First-principles data

At the TASK on r2SCAN geometries level, Zn2SnO4 (P4122) with Zr on 6.25% of the Zn sites (1.5×10²¹ cm⁻³) (periodic array of neutral dopants, site beside 6 O, at the undoped r2SCAN lattice, site symmetry 2, no spin-orbit coupling) (remark: not checked against measurements; another form is close in energy, and other methods may prefer it) shows a band center of the second-lowest Zr d-derived conduction-band level relative to E_VBM of 5.31 eV, an onset of the second-lowest Zr d-derived conduction-band level above the VBM of 4.94 eV, a maximum energy of the second-lowest Zr d level within the conduction band above the VBM of 5.72 eV, a percent occupancy of the second-lowest Zr d resonant level in the conduction band of 0.0 % and an on-site Zr contribution to the second-lowest Zr d state in the conduction band of 56 %.